Calculated properties

## HfS2(0001) with a HgCdTe2(112) [zincblende (110)] overlayer
r2SCAN+rVV10 with HSE06 band edges results
VBO (film − the substrate): 1.52 eV
CBO (film − the substrate): 0.11 eV

## MnSi on ZnO(0001)
DFT (r2SCAN) results
interfacial energy γ: 1.89 J/m²